Simulation summary

Within r2SCAN+U+rVV10, K₃Mn₂Cl₇ (space group I4/mmm) is found to have a mean atomic spin moment of manganese including its induced spin density of 5 μB.
PbCrTeO₆ (space group C2) was studied in r2SCAN, where its mean atomic spin moment of chromium including its induced spin density equals 2 μB.
GdY₃V₄O₁₆ (space group C222) was studied in r2SCAN, where its mean atomic spin moment of gadolinium including its induced spin density equals 7 μB.
NaIn2VF6 (space group R-3m) was studied in r2SCAN+U, where its mean atomic spin moment of vanadium including its induced spin density equals 2 μB.